## the aqueous cleavage of the Si-O bond of SiF3-OSi(CH3)3 (a cluster model of a silylated oxide or low-k film) by water (helped by H3PO4), 3 further explicit waters, etchant at 1 mol/L, associative path
ωB97M-V/C-PCM//B3LYP-D4 results
remark: this method missed its lab check
ΔG‡ at 25 °C (maximum rise in G from the reactants or any prior minimum): 72.9 kJ mol⁻¹
decadic logarithm of the Eyring–Polanyi rate per bond in s⁻¹ at 25 °C with etchant at 1 mol dm⁻³: 0.0

## aqueous cleavage of the Si-H bond of SiH(SiH3)2-H (a cluster model of silicon) by HF with H3O⁺, 3 further explicit waters, etchant at 1 mol/L, its parts already together, direct path with no adduct
ωB97M-V/SMD//B3LYP-D4 results
remark: this method missed its lab check
ΔG‡ at 25 °C (maximum rise in G from the reactants or any prior minimum): 101.6 kJ mol⁻¹
per-bond log10 TST rate (rate in s⁻¹) for 1 M preassociated etchant at T = 25 °C: -5.0

## oxidation of Ga(OH)2(H2O)-PH2 (cluster representation of GaP) at its Ga–P bond by the aqueous H2O2/H3O⁺ system, 3 further explicit waters, etchant at 1 mol/L, its parts already together, multistep oxidation
LC-ωPBE-D3(BJ)/SMD//B3LYP-D4 results
remark: this method missed its lab check; the metal has fewer neighbors than in many solids, so may react far more easily than its film; the metal may hold too few waters; ωB97M-V's barriers on metals are below measured ones
ΔG‡ at 25 °C (maximum rise in G from the reactants or any prior minimum): 128.5 kJ mol⁻¹
per-bond log10 TST rate (rate in s⁻¹) for 1 M preassociated etchant at T = 25 °C: -9.7

## aqueous Si(NH2)3-N(CH3)2 + F⁻ reaction (Si–N cleavage, SiCN cluster model), 3 further explicit waters, etchant at 1 mol/L, associative path
PBE0-D3(BJ)/SMD//B3LYP-D4 results
remark: this method missed its lab check; ωB97M-V's Si-N barriers are far below those from measured etch rates
ΔG‡ at 25 °C (maximum rise in G from the reactants or any prior minimum): 74.3 kJ mol⁻¹
decadic logarithm of the Eyring–Polanyi rate per bond in s⁻¹ at 25 °C with etchant at 1 mol dm⁻³: -0.2

## the aqueous cleavage of the Si-F bond of Si(OSiH3)3-F (a cluster model of fluorinated SiO2) by H3PO4, 3 further explicit waters, etchant at 1 mol/L, associative path
r2SCAN-D4/SMD//B3LYP-D4 results
remark: this method missed its lab check
ΔG‡ at 25 °C (maximum rise in G from the reactants or any prior minimum): 63.3 kJ mol⁻¹
decadic logarithm of the Eyring–Polanyi rate per bond in s⁻¹ at 25 °C with etchant at 1 mol dm⁻³: 1.7

## Si-O cleavage by aqueous HF/HCl in a Si(OSiH3)F2-OSiH3 cluster representing SiO2, 3 further explicit waters, etchant at 1 mol/L, its parts already together, associative path
r2SCAN-D4/SMD//B3LYP-D4 results
remark: this method missed its lab check
ΔG‡ at 25 °C (maximum rise in G from the reactants or any prior minimum): 47.9 kJ mol⁻¹
per-bond log10 TST rate (rate in s⁻¹) for 1 M preassociated etchant at T = 25 °C: 4.4

## the aqueous cleavage of the Si-O bond of Si(OH)3-OSi(OH)3 (a cluster model of SiO2) by HF2⁻, 3 further explicit waters, etchant at 1 mol/L, associative path
ωB97M-V/SMD//B3LYP-D4 results
remark: this method missed its lab check
ΔG‡ at 25 °C (maximum rise in G from the reactants or any prior minimum): 46.9 kJ mol⁻¹
decadic logarithm of the Eyring–Polanyi rate per bond in s⁻¹ at 25 °C with etchant at 1 mol dm⁻³: 4.6
log10 k_Eyring (second order, per bond, k in L mol⁻¹ s⁻¹, dilute limit, 25 °C): 6.0

## aqueous cleavage of the Si-O bond of Si(OH)3-OSiH3 (a cluster model of SiO2) by water (helped by acetic acid), 3 further explicit waters, etchant at 1 mol/L, associative path
LC-ωPBE-D3(BJ)/SMD//B3LYP-D4 results
remark: this method missed its lab check
ΔG‡ at 25 °C (maximum rise in G from the reactants or any prior minimum): 77.9 kJ mol⁻¹
decadic logarithm of the Eyring–Polanyi rate per bond in s⁻¹ at 25 °C with etchant at 1 mol dm⁻³: -0.9

## the aqueous cleavage of the In-P bond of In(OH)2(H2O)-PH2 (a cluster model of InP) by HCl, 3 further explicit waters, etchant at 1 mol/L, its parts already together, a path on which the metal first binds the new group
LC-ωPBE-D3(BJ)/SMD//B3LYP-D4 results
remark: this method missed its lab check; the metal has fewer neighbors than in many solids, so may react far more easily than its film; the metal may hold too few waters; ωB97M-V's barriers on metals are below measured ones
ΔG‡ at 25 °C (maximum rise in G from the reactants or any prior minimum): 79.7 kJ mol⁻¹
per-bond log10 TST rate (rate in s⁻¹) for 1 M preassociated etchant at T = 25 °C: -1.2

## the aqueous cleavage of the Si-N bond of Si(OH)3-NH2 (a cluster model of silicon nitride) by water (helped by HF), 3 further explicit waters, etchant at 1 mol/L, associative path
ωB97M-V/C-PCM//B3LYP-D4 results
remark: this method missed its lab check; another path, with a much lower barrier, may be taken instead; ωB97M-V's Si-N barriers are far below those from measured etch rates
ΔG‡ at 25 °C (maximum rise in G from the reactants or any prior minimum): 13.6 kJ mol⁻¹
decadic logarithm of the Eyring–Polanyi rate per bond in s⁻¹ at 25 °C with etchant at 1 mol dm⁻³: 10.4

## the aqueous cleavage of the Si-O bond of Si(OH)F2-OSi(OH)3 (a cluster model of SiO2) by water (helped by H3PO4), 3 further explicit waters, etchant at 1 mol/L, associative path
ωB97M-V/SMD//B3LYP-D4 results
remark: this method missed its lab check
ΔG‡ at 25 °C (maximum rise in G from the reactants or any prior minimum): 56.7 kJ mol⁻¹
decadic logarithm of the Eyring–Polanyi rate per bond in s⁻¹ at 25 °C with etchant at 1 mol dm⁻³: 2.9
log10 k_Eyring (second order, per bond, k in L mol⁻¹ s⁻¹, dilute limit, 25 °C): 2.9

## wet-etch step in which H3PO4 in water breaks the Si-O bond of the SiO2 cluster model Si(OSiH3)2(OH)-OH, 3 further explicit waters, etchant at 1 mol/L, associative path
ωB97M-V/C-PCM//B3LYP-D4 results
remark: this method missed its lab check
ΔG‡ at 25 °C (maximum rise in G from the reactants or any prior minimum): 59.9 kJ mol⁻¹
decadic logarithm of the Eyring–Polanyi rate per bond in s⁻¹ at 25 °C with etchant at 1 mol dm⁻³: 2.3

## aqueous oxidation of the Ge-Ge bond of Ge(SiH3)2(OH)-GeH3 (a cluster model of SiGe) by peracetic acid, 3 further explicit waters, etchant at 1 mol/L, one-step oxidation
ωB97M-V/C-PCM//B3LYP-D4 results
remark: this method missed its lab check; B3LYP-D4 and ωB97M-V disagree, so the saddle may be misplaced; probably too high, as this functional overestimates saddles with a long O-O bond; ωB97M-V's barriers for Ge and SiGe are far above those from measured etch rates
ΔG‡ at 25 °C (maximum rise in G from the reactants or any prior minimum): 132.9 kJ mol⁻¹
decadic logarithm of the Eyring–Polanyi rate per bond in s⁻¹ at 25 °C with etchant at 1 mol dm⁻³: -10.5

## the aqueous cleavage of the Zr-O bond of Zr(OH)3-OZr(OH)3 (a cluster model of ZrO2) by H2SO4, 3 further explicit waters, etchant at 1 mol/L, its parts already together, a path on which the metal first binds the new group
ωB97M-V/SMD//B3LYP-D4 results
remark: this method missed its lab check; the metal has fewer neighbors than in many solids, so may react far more easily than its film; the metal may hold too few waters; ωB97M-V's barriers on metals are below measured ones; forms with a further bridge, which can be much lower, were left out
ΔG‡ at 25 °C (maximum rise in G from the reactants or any prior minimum): 51.0 kJ mol⁻¹
per-bond log10 TST rate (rate in s⁻¹) for 1 M preassociated etchant at T = 25 °C: 3.9

## wet-chemical Ge-Si bond oxidation in SiGe (Ge(SiH3)(OH)2-SiH3 cluster) by aqueous H2O2 containing HCl, 3 further explicit waters, etchant at 1 mol/L, its parts already together, an alternative to the lowest path found, multistep oxidation
r2SCAN-D4/SMD//B3LYP-D4 results
remark: this method missed its lab check; ωB97M-V's barriers for Ge and SiGe are far above those from measured etch rates
ΔG‡ at 25 °C (maximum rise in G from the reactants or any prior minimum): 77.3 kJ mol⁻¹

## aqueous-phase, H2PO4⁻-mediated Si–N hydrolysis of the SiN_x cluster model Si(NHSiH3)2F-NHSiH3, 3 further explicit waters, etchant at 1 mol/L, associative path
ωB97M-V/C-PCM//B3LYP-D4 results
remark: this method missed its lab check; ωB97M-V's Si-N barriers are far below those from measured etch rates
ΔG‡ at 25 °C (maximum rise in G from the reactants or any prior minimum): 52.8 kJ mol⁻¹
decadic logarithm of the Eyring–Polanyi rate per bond in s⁻¹ at 25 °C with etchant at 1 mol dm⁻³: 3.5

## wet-etch step in which HF in water breaks the Sn-O bond of the SnO2 cluster model Sn(OH)3-OSn(OH)3, no further explicit waters, etchant at 1 mol/L, a path on which the metal first binds the new group
PBE0-D3(BJ)/SMD//B3LYP-D4 results
remark: this method missed its lab check; the metal has fewer neighbors than in many solids, so may react far more easily than its film; the metal may hold too few waters; ωB97M-V's barriers on metals are below measured ones; forms with a further bridge, which can be much lower, were left out
ΔG‡ at 25 °C (maximum rise in G from the reactants or any prior minimum): 59.8 kJ mol⁻¹
decadic logarithm of the Eyring–Polanyi rate per bond in s⁻¹ at 25 °C with etchant at 1 mol dm⁻³: 2.3

## acidic Ge–O hydrolysis (cluster: GeCl2(OH)-OGeH3, model for: GeO2, etchant: aq. H3O⁺), 3 further explicit waters, etchant at 1 mol/L, associative path
ωB97M-V/SMD//B3LYP-D4 results
remark: this method missed its lab check
ΔG‡ at 25 °C (maximum rise in G from the reactants or any prior minimum): 57.9 kJ mol⁻¹
decadic logarithm of the Eyring–Polanyi rate per bond in s⁻¹ at 25 °C with etchant at 1 mol dm⁻³: 2.7
log10 k_Eyring (second order, per bond, k in L mol⁻¹ s⁻¹, dilute limit, 25 °C): 2.7

## the aqueous cleavage of the Si-O bond of Si(OSiH3)2(SiH3)-OSiH3 (a cluster model of silicon's native oxide) by water (helped by H3PO4), 3 further explicit waters, etchant at 1 mol/L, direct path with no adduct
PBE0-D3(BJ)/SMD//B3LYP-D4 results
remark: this method missed its lab check
ΔG‡ at 25 °C (maximum rise in G from the reactants or any prior minimum): 95.9 kJ mol⁻¹
decadic logarithm of the Eyring–Polanyi rate per bond in s⁻¹ at 25 °C with etchant at 1 mol dm⁻³: -4.0

## rupture by HF in an aqueous medium of the silicon-silicon bond in the SiH(GeH3)(SiH3)-SiH3 cluster used to model SiGe, 3 further explicit waters, etchant at 1 mol/L, associative path
ωB97M-V/SMD//B3LYP-D4 results
remark: this method missed its lab check
ΔG‡ at 25 °C (maximum rise in G from the reactants or any prior minimum): 121.0 kJ mol⁻¹
decadic logarithm of the Eyring–Polanyi rate per bond in s⁻¹ at 25 °C with etchant at 1 mol dm⁻³: -8.4
log10 k_Eyring (second order, per bond, k in L mol⁻¹ s⁻¹, dilute limit, 25 °C): -8.4

## aqueous cleavage of the Si-O bond of Si(OSi(OH)3)2F-OSi(OH)3 (a cluster model of SiO2) by water (helped by H3PO4), 3 further explicit waters, etchant at 1 mol/L, associative path
LC-ωPBE-D3(BJ)/SMD//B3LYP-D4 results
remark: this method missed its lab check
ΔG‡ at 25 °C (maximum rise in G from the reactants or any prior minimum): 64.5 kJ mol⁻¹
decadic logarithm of the Eyring–Polanyi rate per bond in s⁻¹ at 25 °C with etchant at 1 mol dm⁻³: 1.5

## Si–Si hydrolysis of Si(SiH3)(OH)2-SiH3 (silicon cluster model, aqueous, HF-assisted), 3 further explicit waters, etchant at 1 mol/L, an alternative to the lowest path found, associative path
ωB97M-V/SMD//B3LYP-D4 results
remark: this method missed its lab check
ΔG‡ at 25 °C (maximum rise in G from the reactants or any prior minimum): 99.6 kJ mol⁻¹

## Si-C bond-breaking step in wet etching of low-k SiCOH (modeled by the Si(CH3)3-CH3 cluster) by aqueous OH⁻, 3 further explicit waters, etchant at 1 mol/L, direct path with no adduct
ωB97M-V/C-PCM//B3LYP-D4 results
remark: this method missed its lab check; B3LYP-D4 and ωB97M-V disagree, so the saddle may be misplaced
ΔG‡ at 25 °C (maximum rise in G from the reactants or any prior minimum): 172.7 kJ mol⁻¹
decadic logarithm of the Eyring–Polanyi rate per bond in s⁻¹ at 25 °C with etchant at 1 mol dm⁻³: -17.5

## attack of two HF molecules in water that cleaves the Ge–O bond of Ge(OH)3-OGe(OH)3 (a molecular model of GeO2), 3 further explicit waters, etchant at 1 mol/L, its parts already together, an alternative to the lowest path found, associative path
ωB97M-V/SMD//B3LYP-D4 results
remark: this method missed its lab check
ΔG‡ at 25 °C (maximum rise in G from the reactants or any prior minimum): 43.3 kJ mol⁻¹

## the aqueous cleavage of the Si-N bond of Si(NH2)2F-NHSiH3 (a cluster model of silicon nitride) by water, 3 further explicit waters, in pure water, associative path
PBE0-D3(BJ)/SMD//B3LYP-D4 results
remark: this method missed its lab check; ωB97M-V's Si-N barriers are far below those from measured etch rates
ΔG‡ at 25 °C (maximum rise in G from the reactants or any prior minimum): 51.1 kJ mol⁻¹
lg(k/s⁻¹) per bond from Eyring theory in pure H2O at 25 °C: 3.8

## the aqueous cleavage of the Zr-N bond of Zr(OH)3-NH2 (a cluster model of the oxidised surface of a nitride of Zr) by HF, 3 further explicit waters, etchant at 1 mol/L, a path on which the metal first binds the new group
ωB97M-V/C-PCM//B3LYP-D4 results
remark: this method missed its lab check; the metal has fewer neighbors than in many solids, so may react far more easily than its film; the metal may hold too few waters; ωB97M-V's barriers on metals are below measured ones
ΔG‡ at 25 °C (maximum rise in G from the reactants or any prior minimum): 61.0 kJ mol⁻¹
decadic logarithm of the Eyring–Polanyi rate per bond in s⁻¹ at 25 °C with etchant at 1 mol dm⁻³: 2.1

## hydrolytic cleavage of the silicon–carbon bond in Si(OH)3-CH2SiH3 (a molecular model for SiC or SiCO) by H3O⁺ in aqueous acid, 1 further explicit water, etchant at 1 mol/L, an alternative to the lowest path found, direct path with no adduct
r2SCAN-D4/SMD//B3LYP-D4 results
remark: this method missed its lab check; with so few waters the separated reactants lie too high, so the etchant seems too reactive
ΔG‡ at 25 °C (maximum rise in G from the reactants or any prior minimum): 139.7 kJ mol⁻¹

## the aqueous cleavage of the Al-F bond of AlF2(H2O)3-F by HF, 3 further explicit waters, etchant at 1 mol/L, a path on which the metal first binds the new group
LC-ωPBE-D3(BJ)/SMD//B3LYP-D4 results
remark: this method missed its lab check; ωB97M-V's barriers on metals are below measured ones
ΔG‡ at 25 °C (maximum rise in G from the reactants or any prior minimum): 31.0 kJ mol⁻¹
decadic logarithm of the Eyring–Polanyi rate per bond in s⁻¹ at 25 °C with etchant at 1 mol dm⁻³: 7.4

## aqueous cleavage of the Si-O bond of Si(OH)2-O in the ring Si(OH)2O(Si(OH)2O) (a cluster model of strained SiO2) by HF, 3 further explicit waters, etchant at 1 mol/L, associative path
r2SCAN-D4/SMD//B3LYP-D4 results
remark: this method missed its lab check
ΔG‡ at 25 °C (maximum rise in G from the reactants or any prior minimum): 18.0 kJ mol⁻¹
decadic logarithm of the Eyring–Polanyi rate per bond in s⁻¹ at 25 °C with etchant at 1 mol dm⁻³: 9.6

## H3O⁺-promoted hydrolysis of the Si–N bond of the Si3N4 model cluster Si(NH2)2F-NHSiH3 in water, no further explicit waters, etchant at 1 mol/L, associative path
DLPNO-CCSD(T)/CBS//B3LYP-D4 plus ωB97M-V/SMD solvation results
remark: this method missed its lab check; probably overstates the barrier, as another protonated group would leave first; a lower path may exist; with so few waters the separated reactants lie too high, so the etchant seems too reactive; ωB97M-V's Si-N barriers are far below those from measured etch rates
ΔG‡ at 25 °C (maximum rise in G from the reactants or any prior minimum): 137.2 kJ mol⁻¹
decadic logarithm of the Eyring–Polanyi rate per bond in s⁻¹ at 25 °C with etchant at 1 mol dm⁻³: -11.2

## wet-etch step in which HF in water breaks the Zr-O bond of the ZrO2 cluster model ZrF3-OZr(OH)3, 3 further explicit waters, etchant at 1 mol/L, an alternative to the lowest path found, a path on which the metal first binds the new group
ωB97M-V/C-PCM//B3LYP-D4 results
remark: this method missed its lab check; the metal has fewer neighbors than in many solids, so may react far more easily than its film; the metal may hold too few waters; ωB97M-V's barriers on metals are below measured ones; forms with a further bridge, which can be much lower, were left out
ΔG‡ at 25 °C (maximum rise in G from the reactants or any prior minimum): 87.7 kJ mol⁻¹

## HF2⁻-mediated Si–O bond breaking with NH4⁺ participation in the SiO2 model compound Si(OH)2F-OSi(OH)3 in water, 3 further explicit waters, etchant at 1 mol/L, its parts already together, associative path
r2SCAN-D4/SMD//B3LYP-D4 results
remark: this method missed its lab check
ΔG‡ at 25 °C (maximum rise in G from the reactants or any prior minimum): 40.8 kJ mol⁻¹
per-bond log10 TST rate (rate in s⁻¹) for 1 M preassociated etchant at T = 25 °C: 5.6